First-principles data

With r²SCAN, we obtain for SiSO (I212121, #24) (remark: doubtful: the cell and its end members may not have kept one structure) an energy of mixing from SiS2 and SiO2 in the I-42d structure of 96.78 meV/atom.